Simulation summary

* LaZnF₅ [C2/c]: DFT (r2SCAN) electron mass (at 9° from c) 1.1 m_e, electron mass (along b) 1.2 m_e, electron mass (at 9° from the normal to the bc plane) 1.2 m_e
* NbCr₃Ga₂C₂ [P3m1]: DFT (r2SCAN) field gradient Vzz (Nb) 3.36 ×10²¹ V/m², field gradient's asymmetry (Nb) 0.00, quadrupole coupling size (Nb) 26.0 MHz, highest NQR line (Nb) 4.34 MHz